SiH3(ads) on TiN(111) with NH termination, one NH on every next nitrogen lattice site, coverage 1.08 × 10¹⁴ cm⁻², molecular state by rev-vdW-DF2 (remark: an idealized termination) => shortest Si-N bond length between adsorbate and surface 1.75 Å